Simulation summary

According to r²SCAN+rVV10, cubic zinc-blende Ga0.75Sc0.25N with 8.33% of the cations substituted by La (no applied stress, one SQS realization with cell contents Ga32Sc12La4N48) (remark: not checked against measurements) has a relative energy with respect to the wurtzite phase of 60.8 meV per formula unit.
According to DFT-PBEsol, B3 (zinc blende) AlN substitutionally doped with 4.17 cation% Hf and 4.17 anion% C (no applied stress, one SQS realization with cell contents Al46Hf2C2N46) (remark: not checked against measurements) has a relative energy with respect to the wurtzite phase of 54.2 meV per formula unit.
According to DFT (r2SCAN), layered hexagonal (held flat) ZnO with Mg on 16.7% of the cation sites (stress-free, one quasi-random Zn40Mg8O48 cell) (remark: not checked against measurements) has a relative energy with respect to the wurtzite phase of 87.5 meV per formula unit.
According to HSE06 on r²SCAN+rVV10 geometries, (Zn, Ti) co-doped layered hexagonal GaN with 8.33% Zn and 8.33% Ti on the cation sites, layers held flat (no applied stress, one SQS realization with cell contents Ga40Zn4Ti4N48) (remark: not checked against measurements) has a relative energy with respect to the wurtzite phase of 377.1 meV per formula unit.
At the r²SCAN+rVV10 level, rock salt AlN with Mg on 16.7% of the cation sites and Zr on 16.7% of the cation sites (stress-free, one quasi-random Al32Mg8Zr8N48 cell) (remark: this method missed its lab check) shows a relative energy with respect to the wurtzite phase of 139.2 meV per formula unit.
At the DFT-PBEsol level, ZB Al0.67Sc0.33N containing titanium dopants on 6.25% of cation sites and compensating cation vacancies at a site fraction of 2.08% (no applied stress, one SQS realization with cell contents Al28Sc16Ti3N48) (remark: not checked against measurements) shows a relative energy with respect to the wurtzite phase of 123.2 meV per formula unit.
According to DFT-PBEsol, zinc-blende-type GaN alloyed with Ca and Zr at cation fractions of 4.17% and 4.17%, respectively (no applied stress, one SQS realization with cell contents Ga44Ca2Zr2N48) (remark: not checked against measurements) has a relative energy with respect to the wurtzite phase of 31.1 meV per formula unit.
At the DFT (LDA) level, rock salt AlN with La on 8.33% of the cation sites (stress-free, one quasi-random Al44La4N48 cell) (remark: the same calculation in r2SCAN+rVV10 missed its lab check) shows a relative energy with respect to the wurtzite phase of 339.5 meV per formula unit.